Simulation summary

Crystal & Symmetry & Case & Functional & Remark & Work function φ [eV] \\
\hline
InAg$_2$Au$_3$ & #10 & (001) slab, 19.2-Å-thick slab & r2SCAN & - & 4.44 \\
La2Co2Ge2N & C2/m & (010) surface, 5.9 Å film & HSE06 & - & 3.65 \\
GaInTe & - & film, in (11$\bar{2}$0) orientation,, thickness ~8 Å, Y replacing the outermost In atoms & PBEsol & - & 4.07 \\
SnIn & #59 & (001) slab, 20.1-Å-thick slab & HISS & - & 4.24 \\
MnZrGe$_2$ & #129 & (101) slab, 10.4-Å-thick slab & LDA & - & 4.64 \\
AlInPd$_2$ & #123 & (110) slab, 17.3-Å-thick slab & HISS & doubtful & 4.69 \\
Ru$_2$Mo & #12 & (110) slab, 10.5-Å-thick slab & r2SCAN & - & 4.12 \\
AlB$_2$ & #191 & (10$\bar{1}$1) slab, 6.1-Å-thick slab & HSE06 & - & 4.52 \\